Simulation summary

With HSE06, we obtain for chromium diarsenide (#187) an atomic volume of 16.5 Å3/atom.
With vdW-DF2, we obtain for Ca₂VI₆ (#162) a calculated band gap of 1.49 eV.
Calculations on Zr₂VAuN (#123) with PBEsol (remark: without LO-TO splitting) yield a highest-frequency Γ mode without LO–TO splitting of 716 cm^-1.
With r2SCAN, we obtain for Ni₃Sb (#221) (remark: without LO-TO splitting) a highest-frequency Γ mode without LO–TO splitting of 251 cm^-1.
With LAK, we obtain for Mn₇Pd (#229) a calculated band gap of 0.00 eV.
Calculations on LiSn (P2/m) with HSE06 yield a D(E) averaged from about 0.4 eV below to about 0.4 eV above E_F of 0.246 states/eV per atom.
Calculations on MnRuPtAl (#216) with PBEsol yield a D(E) averaged from about 0.2 eV below to about 0.2 eV above E_F of 0.595 states/eV per atom, an average electron speed at the Fermi level of 1.868 10⁵ m/s, a near-E_F spin polarization of 96.07 %, a polycrystalline shear modulus in the Voigt-Reuss-Hill approximation of 101.8 GPa, a Hill Young's modulus E_H of 264.9 GPa and a C11 of 309.1 GPa.
With PET-OMAD-S (machine-learned potential), we obtain for AuPd₂In (#123) an atomic volume of 16.2 Å3/atom.
Calculations on Ta₂NbMoP₄ (#156) with r²SCAN+SOC yield a formation energy of -0.95 eV atom⁻¹.
With SCAN, we obtain for ordered Sn₀.₁₂₅Ge₀.₂₅Si₀.₆₂₅ (#156) a D(E) averaged from about 0.2 eV below to about 0.2 eV above E_F of 0.111 states/eV per atom.
Calculations on CsPb2F5 (I4/mmm) (+1.6% uniaxial strain along [100]) with HSE06+BSE yield a refractive index at 589 nm including excitonic effects of 2.018.
Calculations on TiHf₂S₄Se₂ (#164) with r²SCAN+rVV10 (remark: without LO-TO splitting) yield a highest-frequency Γ mode without LO–TO splitting of 342 cm^-1.
With PET-OMat-S (machine-learned potential), we obtain for Y2AuCu3 (P4mm) an atomic volume of 18.6 Å3/atom.
With HSE06, we obtain for Fe2CoPtNi2 (P4mm) (-2.4% biaxial strain in the (110) plane, other dimensions held) (remark: doubtful: it relaxed to a cell whose proportions differ from the given one's by over 8%) a calculated band gap of 0.00 eV.
Calculations on Y2InSbO7 (Ama2) with LDA (remark: doubtful: it includes the strain energy of another functional's geometry) yield a formation energy of -2.90 eV atom⁻¹.
With HSE06, we obtain for NbRhPtAg (I-4m2) a formation energy of -0.44 eV atom⁻¹.
Calculations on δ′-niobium nitride (-0.8% uniaxial deformation along [0001]) with HSE06 yield a D(E) averaged from about 0.2 eV below to about 0.2 eV above E_F of 0.130 states/eV per atom, an E(ε) − E(0) of 1.396 meV atom⁻¹ and a uniaxial stress (+ tensile, − compressive) of -5.382 GPa.
With HSE06, we obtain for BeCdSeTe (#25) (+0.5% uniaxial deformation along [001]) a calculated band gap of 1.82 eV.
With rev-vdW-DF2, we obtain for Ca₃SeTe₂ (#71) an atomic volume of 30.1 Å3/atom.
With PET-OMAD-S+D3(BJ) (machine-learned potential), we obtain for KIBr₂ (#166) a C11 of 21.23 GPa, a C12 of 15.65 GPa, a C13 of 8.34 GPa, a C33 of 25.19 GPa and a C44 of 6.54 GPa.
With LAK, we obtain for Ti₂AgNiAl₂ (#187) a D(E) averaged from about 0.2 eV below to about 0.2 eV above E_F of 0.922 states/eV per atom.
With MACE-MPA-0 (machine-learned potential), we obtain for ordered Ba₀.₅Sr₁.₅SnS₄ (#5) an atomic volume of 29.1 Å3/atom.
With HSE06, we obtain for FrRuF₆ (#148) a formation energy of -2.27 eV atom⁻¹.
With r²SCANh, we obtain for Pb₂CdS₃ (#71) a calculated minimum direct band gap of 1.955 eV.
Calculations on Ca₄P₂HI (#166) with PBEsol yield a directionally averaged hole effective mass (harmonic mean) of 0.866 mₑ, a polycrystalline shear modulus in the Voigt-Reuss-Hill approximation of 19.87 GPa, a Hill Young's modulus E_H of 49.69 GPa, a C11 of 74.36 GPa and a C12 of 28.58 GPa.
With PBEsol, we obtain for Ba3Mn2S6 (I4/mmm) a K_0 of 55 GPa.
With PET-MAD-S 1.6 (machine-learned potential), we obtain for ordered Rb₀.₅K₀.₅TlBrCl (#10) a formation energy of -1.64 eV atom⁻¹.
Calculations on Ba₂RhNbO₆ (#225) with PBEsol (remark: without LO-TO splitting) yield a highest-frequency Γ mode without LO–TO splitting of 772 cm^-1.
Calculations on MgLaNi2P2 (P-3m1) (-1.5% biaxial strain in the (11-20) plane) with r2SCAN (remark: without LO-TO splitting) yield a highest-frequency Γ mode without LO–TO splitting of 336 cm^-1.
Calculations on BiGaO₃ (#8) (under 9 GPa pressure) with HSE06 yield a calculated band gap of 3.08 eV.
With LDA, we obtain for gamma-copper(I) iodide (#216) (under 2 GPa pressure) a calculated band gap of 1.36 eV. In the lab, CuI (F-43m) at ambient pressure shows a band gap of 3.0 eV.
Calculations on TaZrVN₃ (#143) with PBEsol yield a D(E) averaged from about 0.4 eV below to about 0.4 eV above E_F of 0.335 states/eV per atom, a polycrystalline shear modulus in the Voigt-Reuss-Hill approximation of 152.3 GPa, a Hill Young's modulus E_H of 384.6 GPa, a C11 of 469.3 GPa, a C12 of 198.6 GPa and a C13 of 130.3 GPa.